Calculated properties

Zn2As3Br (C2/c) / r²SCAN / electron band mass: 0.29 m_e
potassium copper oxide (KCuO) (Cmcm, #63) / r²SCAN / electron band mass: 1.07 m_e
lithium barium strontium phosphide (Li₂BaSrP₂) (Imm2, #44) / GGA-PBEsol (remark: doubtful) / electron band mass: 0.42 m_e
Br₅FHfRb₂ (I4mm, #107) / GGA-PBEsol (remark: doubtful) / electron band mass: 1.31 m_e
O₄SiTi (F4̄3m, #216) / r²SCAN / electron band mass: 3.84 m_e
Na2YSbS4 (P2/m) / LDA (remark: doubtful) / electron band mass: 0.28 m_e
CsAuZnSe2 (Cmme) / r2SCAN+D4 / electron band mass: 0.34 m_e
sodium lithium tin oxide (NaLiSnO₃) (C2, #5) / MS0 / electron band mass: 0.43 m_e
MgS₂SeSn₂ (I4/mmm, #139) / SCAN / electron band mass: 0.30 m_e
barium calcium antimonide (BaCa₂Sb₂) (P3̄m1, #164) / GLLB-SC / electron band mass: 0.54 m_e
AlPSe₃Te (P1, #1) / HSE / electron band mass: 0.59 m_e
magnesium gold gallium selenide (Mg₂AuGaSe₄) (I4̄2m, #121) / GGA-PBEsol / electron band mass: 0.10 m_e
lithium palladium oxide (Li₂Pd₃O₄) (Immm, #71) / r²SCAN (remark: doubtful: two programs disagree under PBEsol) / electron band mass: 1.91 m_e
barium silver antimonide (Ba₂AgSb) (R3m, #160) / GGA-PBEsol / electron band mass: 0.39 m_e
Au₂Hg₂S₅Sc₂Te (P1, #1) / BEEF-vdW / electron band mass: 0.83 m_e
rubidium gallium bromide (Rb₄GaBr₅) (I4, #79) / TASK / electron band mass: 0.82 m_e
aluminum indium niobium oxide (AlInNb₂O₈) (P2, #3) / r2SCAN+D3(BJ)-ATM (remark: doubtful) / electron band mass: 1.70 m_e
HScSe (P6̄m2, #187) / mTASK / electron band mass: 0.41 m_e
magnesium cadmium zinc selenide (Mg₂CdZnSe₄) (R3m, #160) / GGA-PBEsol (remark: doubtful: the gap is so narrow that the bands may be inverted) / electron band mass: 0.22 m_e
Na2SrCdCl6 (Fm-3m) / optB88-vdW / electron band mass: 0.43 m_e
GeIn₂MgN₄ (I4̄2m, #121) / r²SCAN / electron band mass: 0.14 m_e
cesium gallium selenide (CsGaSe₂) (C2, #5) / r²SCAN / electron band mass: 0.32 m_e
calcium indium arsenide (Ca₃In₂As₄) (C2/m, #12) / SOGGA11 / electron band mass: 0.33 m_e
magnesium zinc telluride (MgZn₅Te₆) (P3m1, #156) / N12 / electron band mass: 0.10 m_e